[DFT (r2SCAN)] La₃RhAl₃Si₂ in P6̄2m: number of electrons in occupied 5d states per La atom = 2.3, DOS-weighted average of E − E_F over occupied La 5d states = -2.46 eV, number of electrons in occupied 4f states per La atom = 0.2, DOS-weighted average of E − E_F over occupied La 4f states = -1.86 eV, number of electrons in occupied 4d states per Rh atom = 8.3, DOS-weighted average of E − E_F over occupied Rh 4d states = -2.67 eV